Calculated properties

When NbFe2Au8 (C2/m) (on the lattice of NbFe2Pd8) is calculated with GGA-PBEsol, the net magnetic moment μ is 0.53 μB per atom. When Ti6Nb3FeRu2 (Cmmm) is calculated with GGA-PBEsol, the V/N is 15.3 Å^3/atom. When intermetallic PuRhAl (P-62m, hexagonal) is calculated with mBEEF (remark: not the ground state), the net magnetic moment μ is 1.78 μB per atom. We ran GGA-PBEsol on BaOCl (C2/m, monoclinic) and found that its electron band mass is 0.75 m0. We ran DD-r2SCANH on C16H10ZnN4S4 (C2) (-1% biaxial strain in the (010) plane) and found that its computed smallest direct gap is 4.849 eV. We ran PET-OMat-S (machine-learned potential) on intermetallic Ti4CoNi3 (Cm, monoclinic) (Cm ordering, 25% unlike pairs) and found that its V/N is 13.6 Å^3/atom. When Al8SiCN4S2 (Amm2, orthorhombic) (uniaxial strain ∥ [100]: -3%) is calculated with MACE-MPA-0 (machine-learned potential), the V/N is 13.8 Å^3/atom. We ran PET-MAD-S 1.6 (machine-learned potential) on zirconium niobium aluminum nitride (Zr3NbAl2N2) (P3m1, trigonal) and found that its c44 is 119.0 GPa, its Poisson's ratio νH in the Hill approximation is 0.221, its speed of sound (longitudinal, polycrystalline) is 6.955 km/s, its transverse acoustic velocity vT in polycrystalline form is 4.162 km/s and its Debye temperature from elastic constants is 546.1 K.